{"compound": "wurtzite-structure ZnS with 41.7% of its cation sites occupied by Ca", "system": "σ = 0, monodomain, single SQS configuration, Zn₂₈Ca₂₀S₄₈", "method": "r2SCAN+rVV10", "remark": "not checked against measurements; uncertain, as one strain is very soft", "piezoelectric strain coefficient d33 [pm/V]": 48.4, "piezoelectric strain coefficient d31 [pm/V]": -22.0, "piezoelectric strain coefficient d15 [pm/V]": -6.0}
{"compound": "Pca2_1 HfO₂:(La,Si) with 12.5% La and 6.25% Si on the cation sublattice and 3.12% charge-compensating V_O on the O sublattice", "system": "zero stress, single Hf₂₆La₄Si₂O₆₂ SQS, single domain, axis 1 ∥ long axis, axis 3 ∥ P (fluorite reference)", "method": "r2SCAN+rVV10", "remark": "not checked against measurements", "piezoelectric strain coefficient d33 [pm/V]": -2.2, "piezoelectric strain coefficient d31 [pm/V]": -0.3, "piezoelectric strain coefficient d32 [pm/V]": 0.0, "piezoelectric strain coefficient d15 [pm/V]": 15.1, "piezoelectric strain coefficient d24 [pm/V]": 41.0, "thin-film piezoelectric coefficient d33,f along c, substrate-clamped [pm/V]": -2.28}